GGA-PBEsol gives RhCu2Al6 (C2/m) (at p = 15 GPa) a mean atomic volume of 15 Å³/atom. GGA-PBE gives Mo2Ag2Cu (I4mm) a lattice parameter a of 2.696 Å, a length of lattice vector c of 21.46 Å, a ρ of 10.03 g/cm³ and a mean distance to the closest neighbouring atom of 2.694 Å. GGA-PBE gives Ti3N2O3 (Cmcm) (at p = 6 GPa) a lattice parameter a of 3.811 Å, a lattice constant b of 9.684 Å, a length of lattice vector c of 9.787 Å, a ρ of 4.039 g/cm³, a mean distance to the closest neighbouring atom of 1.953 Å and a mean distance d_avg of the 6 nearest atoms from the Ti site of 1.999 Å. GGA-PBEsol gives LaRh3 (R-3m) (at 12 GPa) a N(E) within ~0.4 eV of EF of 0.902 states/eV per atom. GGA-PBE gives A15 Ta3Ge (Pm-3n) a ρ of 14.74 g/cm³, a mean distance to the closest neighbouring atom of 2.664 Å, a lattice parameter a of 5.176 Å and a mean distance d_avg of the 14 nearest atoms from the Ta site of 3.008 Å. Measurements on Ta3Ge (Fe3P type, I-4) find a density of 14.83 g/cm³ (X-ray density, X-ray powder diffraction). GW (G0W0@PBE) predicts that AlYIn2O6 (P3m1) (at p = 9 GPa) has a calculated lowest direct band-gap energy E_dir of 3.323 eV. r²SCAN gives In2AlGaP3As (Pmm2) (at 1 GPa) a mean atomic volume of 23 Å³/atom. rVV10 predicts that ScB3N4 (P-6m2) has an E_f of 0.2 eV/atom. MACE-MPA-0 (machine-learned potential) predicts that Zn6S2Se3Te (P3m1) has a K0 of 56 GPa. r²SCAN gives ZrWSi2 (Pmmm) (at 3 GPa) a calculated electronic band gap of 0.0 eV. HSE03 gives GeSn3O8 (C2/m) a calculated electronic band gap of 2.1 eV. GGA-PBEsol gives tetrataenite (NiFe) (+1.2% isotropic strain within the (001) plane) a N(E) within ~0.2 eV of EF of 0.641 states/eV per atom, a mean magnitude of the group velocity on the Fermi surface of 4.576 10⁵ m/s, a spin polarization near the Fermi level of -39.31 %, a largest on-site spin moment of 2.569 μB, a strain energy per atom of 2.590 meV/atom and a half-trace of the in-plane stress tensor (compression negative) of 3.309 GPa. When unstrained Fe0.5Ni0.5 (alloy, Fm-3m) is measured, the ordered moment is 2.54 μB (single crystal, for Fe, 300 K, disordered, neutron scattering).